DFT results

At the RPBE//r2SCAN+rVV10 level, tricarbonyl(1,3-cyclohexadiene)ruthenium adsorbed on clean Ru(0001) (1.01 nm² of surface per supercell) (remark: not checked against measurements) shows a molecular adsorption energy (negative if bound) of -1.04 eV. At the rev-vdW-DF2 on r2SCAN+rVV10 geometries level, one He atom in amorphous InGaZnO₄ network (at the bottleneck of one simulation cell, in a ring of 3 Ga, 2 In, 1 Zn and 6 O atoms, centered 1.22 Å from the nearest atom of the unperturbed glass, shortest contact He–O 2.02 Å) (remark: not checked against measurements; a learned potential made the glass; bonds of the glass change) shows a barrier to permeation (highest point of the easiest path through the glass, relative to the free gas) of 1.75 eV and a barrier to diffusion (highest point of the easiest path through the glass, relative to the lowest site) of 1.62 eV. According to B2GP-PLYP-D3(BJ)//ωB97X-D3(BJ), the polar dissociation of an isolated GaF₂I molecule to GaFI⁺ and F⁻ by electron impact (remark: not checked against measurements) has a thermochemical threshold energy at 0 K of 9.79 eV. According to PBEsol on r2SCAN geometries, Si substituted at the Ti position in non-crystalline TiN (site average) (remark: not checked against measurements; a learned potential made the glass; sites were chosen for an easy hop of the host's atom) has a binding energy to a neighbouring Ti vacancy (positive if they attract) of 0.38 eV, a barrier to hop into a neighbouring Ti vacancy of 0.95 eV and an activation energy of the vacancy hop relative to Ti's own (barrier difference less binding) of -0.83 eV. At the PBE0-D3(BJ)//ωB97X-D3(BJ) level, the reactant adduct in the vapor-phase ligand-exchange step AlH(CH₃)₂ + AlI₃ → AlH(CH₃)I + Al(CH₃)I₂ (multiplicity: singlet) (remark: not checked against measurements) shows an enthalpy at 298 K relative to the separated reactants of -146.4 kJ/mol. According to HSE06 on r2SCAN geometries, an O atom (bonded to 1 In, 1 Ga and 1 Zn; to 1 In, 2 Ga and 1 Zn without the defect; 3.14 Å from the defect) at an O vacancy holding one H (charge +1; as H on metal; the missing O was bonded to 1 In, 1 Ga and 1 Zn; nearest metals Zn at 1.7 Å, Ga at 2.0 Å, In at 2.6 Å, Ga at 3.1 Å and Ga at 3.2 Å) in amorphous In-Ga-Zn oxide (In:Ga:Zn = 1:3:2) (remark: such values missed their lab check; a learned potential made the glass) has a quadrupole coupling C_Q of ¹⁷O of -2.94 MHz. At the HSE06 level, oxygen vacancy (V_O) in amorphous indium gallium zinc oxide with In:Ga:Zn = 2:1:3 (model 6 (162 atoms/cell)) (remark: a learned potential made the glass; not checked against measurements; the RPA puts such levels lower in energy) shows a transition level below conduction band (+2/0, between each charge's most stable site) of -0.44 eV. According to optB88-vdW//rev-vdW-DF2, cleavage of chlorine from surface-bound SiHCl₃, with SiHCl₂ and Cl both staying adsorbed, on Mo₅Si₃(110) terminated by silicon (remark: not checked against measurements) has a reaction energy (each species adsorbed separately) of -1.91 eV. At the harmonic transition-state theory on r2SCAN+rVV10//rev-vdW-DF2 level, the reaction SiI3* → SiI2* + I* on Si-terminated MnP-type RhSi(011) (axes b < a < c) (remark: the same calculation in rev-vdW-DF2 missed its lab check on barriers; no saddle, as the path falls straight to the products; a reactant or product has no intact minimum) shows a log10 of the backward rate constant in s⁻¹ (300 °C, per site at unit coverages) of 7.1. At the r2SCAN+rVV10 level, an antiparallel SnSe₂ homobilayer switching from AbC AcB to AbC BaC stacking by interlayer sliding (P⊥ = 8 GPa, sites bottom → top, anions uppercase) (remark: not checked against measurements) shows a 2D elastic constant C11 of one layer of 70.6 N/m and a 2D elastic constant C12 of one layer of 17.3 N/m. According to detailed balance with unit sticking on rev-vdW-DF2, SiI₄ adsorbed on C49 TiSi₂(021) with Si termination (a < c < b setting) (remark: this method missed its lab check on binding energies; some starts fell apart, so it may be short-lived) has a log10 of the desorption rate constant in s⁻¹ (200 °C) of 10.9, a log10 of the desorption rate constant in s⁻¹ (300 °C) of 11.9 and a log10 of the desorption rate constant in s⁻¹ (400 °C) of 12.5. According to HSE06, interstitial B in monoclinic HfO2 in P21/c (net spin 0 μB at charge +1 and 1 μB at charge 0) (remark: one charge is never the lowest (negative U); such values missed their lab check) has a relaxation energy (charge +1, from the geometry of charge 0) of 1.41 eV, a Huang Rhys factor (charge +1, from the geometry of charge 0) of 34, an effective phonon energy (charge +1, along the +1/0 configuration coordinate) of 37 meV and an effective phonon energy (charge 0, along the +1/0 configuration coordinate) of 35 meV. According to r2SCAN+rVV10, MoCl5 adsorbed on a full inhibitor layer of acetylacetone (enol) (bound by Hacac + OH* → C5H7O2* + H2O; 3.1 per nm²) on amorphous Ta2O5 with 4.7 OH per nm² (1.27 nm² cell) (remark: not checked against measurements; one patch of a glass that a learned potential made; the slab has a lower form) has a molecular adsorption energy (negative if bound) of -1.09 eV. At the PBE0-D3(BJ)/SMD//B3LYP-D4 level, Si(OH)₃(CH₃) + HF → SiF(OH)₂(CH₃) + H₂O (in water) (in pure water, 1 M undissociated molecules, continuum solvation only) (remark: checked against only a few measurements; the continuum hydrates HF too weakly) shows a Gibbs energy of reaction at 25 °C of -37.8 kJ/mol. At the PBEsol (partly with r2SCAN force constants) + T-matrix and Boltzmann transport level, a carbon substitutional on arsenic (C_As) in zinc-blende InAs (1E20 defects/cc, defect charge -1, free-carrier scattering off) (remark: the same calculation in r2SCAN missed its lab check on dopants that give free carriers; the defect's scattering is probably a little low; the host's gap nearly or wholly closes in this functional) shows a lattice thermal conductivity at 300 K (with only the defect's force-constant change) of 16.2 W/(m K). According to LDA on r2SCAN+rVV10 geometries, a freestanding (001)-oriented ZrO₂ thin film 6 cation layers thick, cut from the ferroelectric orthorhombic Pca2_1 phase (polar axis along c, uptake of 1 HF per face per 27 Å² cell, face polarity as cut) (remark: not checked against measurements) has an energy of the crystal that it was cut from relative to the bulk monoclinic (P21/c) phase of 40.1 meV per cation. At the r2SCAN-D4/SMD//B3LYP-D4 level, the aqueous reaction HF + GeH2(OH)(SnH3) → GeH2F(OH) + SnH4 (undissociated molecules at 1 mol/L in pure water, no explicit solvent) (remark: checked against only a few measurements; the continuum hydrates HF too weakly) shows a Gibbs energy of reaction at 25 °C of -38.5 kJ/mol. At the rev-vdW-DF2 level, subsurface interstitial N under the Ta(110) surface (1.6 N atoms/nm², most stable site up to 2.15 Å deep) (remark: this method missed its lab check on pure metals) shows an absorption energy (N taken from gaseous NH3 minus 3/2 H2, negative if exothermic) of -1.51 eV and an energy relative to N on the surface of 0.60 eV. According to HSE06, a germanium substitutional on aluminum (Ge_Al) in α-Al₂O₃ in R3̄c (charge 0, spin 1/2, about C3 symmetry, nucleus: Al with 6 O at 1.84 to 1.99 Å, 3.46 Å from the atom with the most spin, mean of 3 alike) (remark: this charge is never the stable one; the isotropic part lacks core polarization) has a principal ²⁷Al hyperfine value (smallest in size) of 2.28 MHz, a principal ²⁷Al hyperfine value (middle in size) of 2.66 MHz and a principal ²⁷Al hyperfine value (largest in size) of 4.67 MHz. At the HSE06 on r2SCAN geometries level, an O atom (bonded to 2 In and 1 Ga; 2.83 Å from the defect) at an O vacancy holding one H (charge -1; as H on metal; the missing O was bonded to 1 In and 2 Ga; nearest metals Ga at 1.9 Å, In at 2.0 Å, Ga at 2.7 Å, Zn at 3.1 Å and Zn at 3.3 Å) in a-In–Ga–Zn–O with cation ratio In:Ga:Zn = 2:1:1 (remark: such values missed their lab check; a learned potential made the glass; it may ionize in a larger cell; metals trap two of the electrons, and in HSE06 such forms are almost never as stable as charge +1) shows a quadrupole coupling C_Q of ¹⁷O of 6.08 MHz. At the optB88-vdW//rev-vdW-DF2 level, the RuAl(100) surface reaction AlH(N(CH₃)₃) → AlH + N(CH₃)₃ (Al termination, all species adsorbed) (remark: this method puts whole depositions too far uphill) shows a reaction energy (each species adsorbed separately) of -0.36 eV. According to CCSD(T)//ωB97X-D3(BJ), the reaction RuClBr(g) + e⁻ → RuBr⁺(g) + Cl(g) + 2e⁻ (remark: not checked against measurements) has a thermochemical threshold energy at 0 K of 12.00 eV. At the r2SCAN+rVV10 with PBEsol's Born charges and ε∞ level, anatase TiO2 with 2 Al for Ti and 1 O vacancy in 8 formula units (lowest arrangement found, (101) film at +2% biaxial strain, space group P-1, the ideal anatase cell's axes, single domain at 0 K and fixed strain) (remark: this method missed its lab check; for one orientation of the dopants) shows a permittivity between fields of ±1 MV/cm (normal to the film) of 15.6, a polarization induced by 1 MV/cm (normal to the film) of 1.29 μC/cm² and an energy density stored at 1 MV/cm (normal to the film) of 0.64 J/cm³. According to ωB97M-V with measured sublimation enthalpies, the reaction Rh(CH2CHCH2)3(g) + 9 (CH3)2NNH2(g) → Rh(s) + 9 CH3NCH2(g) + 9 HCN(g) + 33/2 H2(g) (remark: this method missed its lab check) has a reaction enthalpy at 298 K of 10.89 eV. At the detailed balance with unit sticking on r2SCAN+rVV10//rev-vdW-DF2 level, N2 adsorbed on Mo(110) (remark: the same calculation in rev-vdW-DF2 missed its lab check on binding energies) shows a log10 of the desorption rate constant in s⁻¹ (200 °C) of -2.6, a log10 of the desorption rate constant in s⁻¹ (300 °C) of 0.7 and a log10 of the desorption rate constant in s⁻¹ (400 °C) of 3.0. At the RPA+rSE@PBEsol//r2SCAN+rVV10 level, BCl₃-adsorbed α-quartz SiO₂ (0001) surface, 9.7 geminal silanol groups/nm² (undissociated, 0.70 molecules/nm²) (remark: not checked against measurements) shows an adsorption energy (negative if bound) of -0.60 eV. At the scalar-relativistic r2SCAN level, a pair of neutral Ni and W atoms in vacuum (lowest electronic state found, positive when W carries the partial positive charge) shows a dipole moment (1.4 Å apart) of 1.61 D, a dipole moment (1.5 Å apart) of 1.51 D, a dipole moment (1.6 Å apart) of 1.37 D, a dipole moment (1.8 Å apart) of 1.01 D and a dipole moment (2 Å apart) of 0.79 D. According to PBEsol on r2SCAN+rVV10 geometries, anatase TiO2 with 1 Ge for Ti in 8 formula units (stress-free, space group P-42m, the ideal anatase cell's axes a ≤ b) (remark: not checked against measurements) has a mean Born effective charge of Ti along a of 6.31 e, a mean Born effective charge of Ti along b of 6.31 e, a mean Born effective charge of Ti along c of 5.59 e, a mean Born effective charge of Ge along a of 4.97 e, a mean Born effective charge of Ge along b of 4.97 e and a mean Born effective charge of Ge along c of 4.66 e. At the HSE06 on r2SCAN+rVV10 geometries level, tetragonal (P42/nmc) Hf0.5Zr0.5O2 with Ce on 6.25% of the cation sites (clamped to the polar phase's (001) plane at -3% biaxial strain, in its own lowest orientation, one quasi-random Hf15Zr15Ce2O64 cell) (remark: the same calculation in r2SCAN+rVV10 missed its lab check) shows an energy relative to the polar Pca21 film of 2.0 meV per formula unit. At the CCSD(T)//ωB97X-D3(BJ) level, the gas-phase dissociative ionization e⁻ + MoCl2(OMe) → MoCl(OMe) + Cl⁺ + 2 e⁻ (remark: not checked against measurements) shows a thermochemical threshold energy at 0 K of 17.10 eV. According to optB88-vdW//rev-vdW-DF2, the elementary step CHC(O)CHO* + * → CHC(O)CO* + H* on Cu(111) (remark: not checked against measurements) has a reaction energy (each species adsorbed separately) of 0.65 eV. According to r²SCAN, an In atom (bonded to 6 O; to 5 O without the defect; 2.99 Å from the defect) at interstitial H (charge -1; as a hydroxyl; nearest metals In at 2.4 Å, In at 2.6 Å, In at 2.6 Å, In at 2.9 Å and In at 3.0 Å) in amorphous InZnO_x (In/Zn = 5/1) (remark: such values missed their lab check, which had only other elements; a learned potential made the glass; it may ionize in a larger cell; metals trap two of the electrons, and in HSE06 such forms are almost never as stable as charge +1; includes a lasting rearrangement of the glass; the sign means little, as η is near 1) has a quadrupole coupling C_Q of ¹¹⁵In of -65 MHz and a field-gradient asymmetry η of 0.92.